Computed values

AuMg3Zn2 (Amm2, orthorhombic) by HSE06 -> V/N 17.6 Å^3/atom